We ran MS2 on BaTaNbF6 (space group P312) (remark: doubtful: it includes the strain energy of another functional's geometry) and found that its energy of mixing from BaTa2F6 and BaNb2F6 in the P-31m structure is -2.421 meV/atom.